When Zn2Ge2P3Sb [C2] (-3.6% strain along [010], no Poisson relaxation) is calculated with HSE06, the calculated band gap is 1.37 eV. We ran LDA on GeAs [I4mm] and found that its lowest zone-center optical phonon frequency (negative if imaginary) is 162.8 cm^-1. We ran DD-r2SCANH on BaLi2Se2 [I4/mmm] and found that its calculated band gap is 3.08 eV. When Zn2Cd2MgO5 [R3m] ((10-10) plane strained biaxially by -2%) is calculated with SevenNet-0+D3(BJ) (machine-learned potential), the lowest zone-center optical phonon frequency (negative if imaginary) is 33.56 cm^-1.